Simulation summary

| compound | case | method | remark | result |
|---|---|---|---|---|
| a Si vacancy with added 4 H near the interface of SiO2 on Si(001) (model 3) | 3.4 Å into the Si from interface 1 | DFT-r2SCAN | one site in one model; a nearby site is lower; a lower state of another sort isn't counted; includes a wider rearrangement of the stack; not checked against measurements | passivation energy gain relative to 4 free H atoms (positive = bound), for charge 0 both with and without the added atoms 12.09 eV; binding energy (positive if bound) relative to 4 free H atoms (Fermi level at the VBM of Si) 12.09 eV; binding energy (positive if bound) relative to 4 free H atoms (Fermi level at mid-gap of Si) 12.09 eV |
| a Si vacancy with added 4 H near the interface of nitrided SiO2 on 4H-SiC(11-20) | 2.2 Å into the 4H-SiC from interface 1 | DFT-HSE06 | one site in one model; the defect moves or rebonds away from this site; includes a wider rearrangement of the stack; not checked against measurements | passivation energy gain relative to 4 free H atoms (positive = bound), for charge +1 both with and without the added atoms 13.57 eV; passivation energy gain relative to 4 free H atoms (positive = bound), for charge 0 both with and without the added atoms 15.84 eV; binding energy (positive if bound) relative to 4 free H atoms (Fermi level at mid-gap of 4H-SiC) 15.65 eV |